Computed values

Crystal & System & Method & Remark & Vacuum level (VL) offset of the +P face with respect to the −P face [eV] \\
\hline
unsupported (101) nanosheet comprising 8 cationic layers of orthorhombic Pca21-ZrO2 & polarization along c, 1 F⁻ adsorbed on the positive surface and 1 H⁺ on the negative surface per 37 Å² cell & PBEsol on r2SCAN+rVV10 geometries & not checked against measurements; sensitive to the arrangement of H & 0.63 \\
unsupported (111) nanosheet comprising 5 cationic layers of orthorhombic Pca21-Hf0.5Zr0.5O2 & polar axis along c, alternating Hf and Zr planes, 3 NH3 adsorbed per 45 Å² surface cell on each side & LDA on r2SCAN+rVV10 geometries & not checked against measurements; sensitive to the arrangement of H & -1.21 \\
a free-standing (111) film of 5 cation layers cut from polar orthorhombic (Pca21) HfO2 & polar axis c, with 1 × (NH2⁻ added on the positive face and H⁺ added on the negative face) per 45 Å² cell & LDA on r2SCAN+rVV10 geometries & not checked against measurements; sensitive to the arrangement of H & 0.09 \\